Calculated properties

We ran WC on monoclinic ordered SrAs2.5P0.5 (No. 8) and found that its electronic density of states near the Fermi level (within about 0.4 eV) is 0.131 states/eV per atom.